Computed values

Compound & Symmetry & Case & Functional & Remark & Result \\
\hline
adsorbed SiF$_{2}$ on amorphous SiO$_{2}$ at an OH coverage of 4.1 groups per nm² & - & coverage 0.69 per nm², reacted: its Si on 1 O and 1 Si, inserted into a surface bond, and in the surface 1 Si-O bond opened & r2SCAN+rVV10 & this method missed its lab check; one small patch, and a learned potential made the glass; the surface is metastable, as it has a lower form; other products may be lower & reaction energy for chemisorption from the gas, with reaction at the surface (negative = exothermic) -1.83 eV \\
monoclinic ordered Hf$_{0.5}$Zr$_{0.5}$O$_{2}$ & Pc & defect pair of the H interstitial and a C substitutional on O ($\mathrm{H_{i}}$–$\mathrm{C_{O}}$), polar orthorhombic phase, Hf and Zr in alternate (001) planes, charge 0, spin 1/2, on the O site with 2 Hf and 1 Zr at a mean 2.11 Å, about C1 symmetry, nucleus: Hf with 6 O at 2.07 to 2.23 Å, 1 C at 2.15 Å and 1 H at 2.54 Å, 2.15 Å from the atom with the most spin & DD-PBE0 on HSE06 geometries & this charge is never the stable one; the isotropic part lacks core polarization & isotropic hyperfine coupling constant of ¹⁷⁷Hf -23.9 MHz; ¹⁷⁷Hf anisotropic hyperfine parameter b (A∥ = a + 2b) 1.37 MHz \\
a-InGaZnO$_{4}$ at a low density of 5.24 g/cm³ & - & In atom (bonded to 6 O at 2.09 to 2.41 Å), non-defective cell, melt-quench realization 7 & LAK on r2SCAN geometries & such values missed their lab check, which had only other elements; a learned potential made the glass & C_Q(¹¹⁵In) -210 MHz \\
reaction dmap* + N2H4* → Hdmap* + NH2NH* on Ni(111) & - & Hdmap: 1-dimethylamino-2-propanol, dmap: 1-dimethylamino-2-propoxide & harmonic transition-state theory on r2SCAN+rVV10//rev-vdW-DF2 & the same calculation in rev-vdW-DF2 missed its lab check on barriers; the saddle is only one stage's, and another may be higher; DFT didn't follow the whole path & lg(k$_{f}$/s⁻¹) at 200 °C, site-normalised, unit coverages 4.0; lg(k$_{f}$/s⁻¹) at 300 °C, site-normalised, unit coverages 5.5; lg(k$_{f}$/s⁻¹) at 400 °C, site-normalised, unit coverages 6.7; log10 of the reverse rate constant in s⁻¹ at 300 °C, per site at unit coverages 9.8 \\